{"formula": "Ba4GeP", "sg": "P4/mmm, No. 123", "case": "+5.4% shear strain between [110] and [001]", "xc": "r2SCAN meta-GGA", "average nearest-neighbor distance ⟨dNN⟩ [angstrom]": 3.344, "minimum first-shell coordination distance d_min of P [angstrom]": 3.334, "maximum first-shell bond length around phosphorus [angstrom]": 3.410}
{"formula": "NbV3Fe4Sb4", "sg": "P-43m, No. 215", "xc": "HSE06 hybrid DFT", "calculated E_gap [eV]": 1.3}
{"formula": "BaInAlGe2", "sg": "P3m1, No. 156", "xc": "HSE06 hybrid DFT", "electronic DOS in a window of about ±0.2 eV centered on the Fermi energy [states/eV per atom]": 0.051, "Voigt–Reuss–Hill shear modulus [GPa]": 30.53, "VRH-averaged elastic modulus E [GPa]": 76.25, "second-order elastic constant C11 [GPa]": 106.8, "second-order elastic constant C12 [GPa]": 26.15, "second-order elastic constant C13 [GPa]": 24.80}
{"formula": "Sn2Mg2S3Se", "sg": "Pmm2", "xc": "HSE06 hybrid DFT", "formation energy per atom [eV per atom]": -0.7}
{"formula": "Ta3Nb4", "sg": "I4/mmm, No. 139", "xc": "r²SCAN+D3(BJ)", "V/N [Å3/atom]": 18}
{"formula": "W2IrCuAl2", "sg": "F222, No. 22", "xc": "PET-OMAD-S (machine-learned potential)", "formation energy per atom [eV per atom]": -0.1}
{"formula": "In2SbSe", "sg": "P4/mmm, No. 123", "case": "on the lattice of In2SbTe", "xc": "HSE06 hybrid DFT", "electronic DOS in a window of about ±0.2 eV centered on the Fermi energy [states/eV per atom]": 0.331, "average band velocity magnitude at EF [10⁵ m/s]": 9.369}
{"formula": "MgNi2Zn3", "sg": "P6/mmm, No. 191", "case": "on the lattice of MgPd2Zn3", "xc": "r²SCAN+rVV10", "calculated E_gap [eV]": 0.0}